DFT results

Compound	Space group	Case	Theory	Remark	Surface energy [J/m²]
RuIr(10-10)	P-3m1	9.4 Å film	r²SCAN+rVV10	doubtful: it includes the strain energy of another functional's geometry	3.4
CoVO4(100)	C2/m	16.6 Å film	BEEF-vdW	doubtful: it includes the strain energy of another functional's geometry	0.9
ScNi2Zn(110)	P4/mmm	4.4 Å film	r²SCAN	-	1.3
SrHSBr(11-20)	P63mc	7.0 Å film	HSE06	doubtful: it includes the strain energy of another functional's geometry	0.3
Hf2N2Se(010)	Immm	12.3 Å film	HISS	doubtful: it includes the strain energy of another functional's geometry	1.1
MoNi2Al(110)	P4/mmm	3.8 Å film	MACE-MPA-0 (machine-learned potential)	-	2.0
LiTiTe2(10-10)	P-3m1	10.1 Å film	LDA	doubtful: it includes the strain energy of another functional's geometry	0.6
Cd3O2Cl2(001)	P21/c	14.9 Å film	LDA	doubtful: it includes the strain energy of another functional's geometry	0.9
CaIrPtSi2(100)	P4/nmm	4.1 Å film	PET-OMAD-S (machine-learned potential)	-	1.5
Ag2Zn2Sn	P4/mbm	(100) surface, 3.9 Å film	r²SCAN	-	0.7
Hg2Zn2SeTe3(11-20)	P3m1	4.4 Å film	PBEsol	-	0.2
VB3(11-20)	R-3m	4.4 Å film	HSE06	doubtful: it includes the strain energy of another functional's geometry	3.4
MgPd5Ag4	P4/mmm	(110) surface, 6.7 Å film	PBEsol	doubtful: the cells may differ in a second way, such as a distortion that only some of them made, so their differences needn't come from the stated change	1.4
TiAu3Zn2(110)	P4/mmm	10.8 Å film	LDA	doubtful: it includes the strain energy of another functional's geometry	1.4
V4N2PAs(11-20)	P-6m2	4.5 Å film	PET-OMat-S (machine-learned potential)	-	1.6
InGa4AsSb4(010)	Cm	8.6 Å film	HSE06	-	0.5